| crystal | symmetry | case | theory | remark | result |
|---|---|---|---|---|---|
| orthorhombic In3RhIr2Ti2Zr | Amm2 | - | r2SCAN+SOC | - | calculated band gap E_g 0.00 eV |
| LaYAgAl | P4mm | (110) surface, 10.1 Å film | DFT (LDA) | - | E_vac − E_F 3.33 eV |
| trigonal Ni7Co2 | P-31m | - | DFT-HSE06 | - | calculated band gap E_g 0.00 eV |
| Cr5Co | Cmmm | (100) surface, 5.9 Å film | DFT-r2SCAN | doubtful: it includes the strain energy of another functional's geometry | E_surf 2.91 J/m^2 |
| Y8InSe4 | I4/m | (101) surface, 3.8 Å film | DFT-r2SCAN | - | avg. NN distance r_NN 2.859 Å; film thickness measured between the outermost atomic centers 3.125 Å; shortest interatomic distance 2.827 Å |
| tetragonal niobium oxide tribromide | P-42_1m | Se_Br center (1-fold site), 1 in 24 | HSE06+D3 | - | lattice parameter a 11.87 Å; unit cell dimension c 3.909 Å; mean dopant–nearest-neighbour distance 2.452 Å; ΔV_atom/V_atom 0.026 % |
| Sc2In3Ga3N8 | P3m1 | neutral Sc-on-In antisite (site 3 of 3), 48-atom cell, from the pure elements | DFT-HSE06 | - | defect formation enthalpy ΔH_f -3.82 eV |
| orthorhombic beryllium silicon nitride | - | - | DD-r2SCANH | - | calculated largest spacing between adjacent energy levels near the Fermi level 7.534 eV; calculated E_gap (HOMO-LUMO) 7.534 eV |
| triclinic In2SrBa2As4 | P-1 | Ge_As center (3-fold site), 1 in 16 | r2SCAN+SOC | doubtful: it includes the strain energy of another functional's geometry | ΔE_sub 1.28 eV |
| NaAgC2N2 | R-3m | Hg substituting for Ag, 1 in 4 | DFT-HSE06 | doubtful: the k-mesh, or the interpolation on it, may be too coarse | calculated largest spacing between adjacent energy levels near the Fermi level 2.919 eV; net spin magnetisation per cell 0.000 Bohr magnetons; largest single-site spin moment (m_max) 0.000 Bohr magnetons |
| cubic AlCo7 | Fm-3m | Ga_Co center (next to 12 Co), 1 in 28 | N12 | - | average DOS within approximately ±0.4 eV of the Fermi level 1.440 states/eV per atom; spin polarization near E_F -57.61 %; largest single-site spin moment (m_max) 1.486 Bohr magnetons |
| tetragonal ordered TaW0.2Mo0.8 | P4/mmm | (110) face, 6.8 Å film | r2SCAN+D3(BJ) | - | E_surf 3.50 J/m^2 |